compound; space group; case; functional; remark; E_vac − EF [eV]
PdCuZnAl; P4mm; (110) surface, 12.9 Å film; rev-vdW-DF2; -; 4.90
Ti2NbSn; Ama2; (110) surface, 10.7 Å film; N12; -; 3.55
BaCo2N2; I4/mcm; (101) surface, 5.0 Å film; r²SCAN; -; 3.20
orthorhombic Mo3CrC4 (100) surface; Imm2; 4.3 Å film; HLE17; -; 4.71
tetragonal BaPd2InAl (100) surface; P4/nmm; 6.8 Å film; HSE06; -; 3.37
tetragonal Hf2Ru (101) surface; P4/mmm; 12.3 Å film; r²SCAN; -; 3.82
rhombohedral YHfP2 (11-20) surface; R-3m; 5.7 Å film; r²SCAN; -; 3.76
orthorhombic ScZr7 (010) surface; Immm; 9.8 Å film; r²SCAN+SOC; -; 3.43
monoclinic Hf3Se4 (110) surface; C2/m; 13.7 Å film; HISS; -; 4.10
monoclinic La2Ag2O5 (100) surface; C2/m; 6.1 Å film; PBEsol; -; 4.85
MAX-phase V2GaC (11-20) surface; -; 7.3 Å film; PBEsol; -; 3.82
Sc3RhAl3Si2; P-62m; (10-10) surface, 5.7 Å film; vdW-DF3-opt2; -; 3.79
orthorhombic YCoAl2 (001) surface; Cmcm; 3.5 Å film; HSE06; doubtful; 3.48
tetragonal Co2NiCu (100) surface; I-4m2; 7.0 Å film; HSE12s; doubtful; 4.03
orthorhombic TiCoSn (010) surface; Pnma; 8.1 Å film; r²SCAN; -; 4.19
Hf6Sn2Ge; -; (10-10)-oriented film, about 13 Å thick (on the ordered crystal's own axes); HISS; -; 4.03